First-principles data

Crystal; Symmetry; Case; Theory; Remark; Result
K₁₀H(CH₃)(CN₂)₄; P1̄; -; r2SCAN+rVV10; -; bulk modulus K 30 GPa
Mo₂Tc₂C₃; P6₃/mmc; -; DFT (PBEsol); -; bulk modulus K 368 GPa
Na₅Li(C₂O₄)₃; P1̄; -; r2SCAN+rVV10; -; ΔEf -1.68 eV/atom
Mo₃₁SiO₄₇N; P1; -; r2SCAN+U; -; "shear modulus 63 GPa; Young's modulus E 170 GPa"
Ca₂YPt₂; R3̄; -; r2SCAN meta-GGA; -; ΔEf -1.00 eV/atom
Ag2TiS3; P31m; Cl on S's site; derived from HSE06, and from the study of a defect (r2SCAN+rVV10, against HSE06's band edges, with one trapped carrier's self-interaction removed); -; ionized donor formation energy with the Fermi level at the conduction band minimum 0.70 eV
SrCdSiSe4; Ama2; -; r2SCAN meta-GGA; -; ΔEf -1.15 eV/atom
Sr₂La₂Mg₂TaSbO₁₂; P2₁; -; HSE06 hybrid DFT; -; ΔEf -2.95 eV/atom
Y₂Ir₇; P6₃/mmc; -; r2SCAN meta-GGA; -; magnetic moment per atom 0.00 μ_B/atom
Hf₁₅SnGe₁₆; Cm; -; r2SCAN meta-GGA; -; magnetic moment per atom 0.00 μ_B/atom
K₂TcO₃F₃; P3m1; -; HSE06 hybrid DFT; -; calculated bandgap 4.39 eV
Ga₂Se₅(201̄); C2/m; -; band alignment in G0W0 (on r2SCAN's bands); the crystal distorts in a learned potential; "G0W0 ionization potential 6.14 eV; E_vac − E_CBM (G_0W_0) 4.32 eV; G0W0 hole injection barrier from CdTe at the lowest-energy surface -0.15 eV; G0W0 limiting barrier height from CdTe -0.15 eV; G0W0 conduction band offset relative to CdTe for the most stable surface 0.17 eV"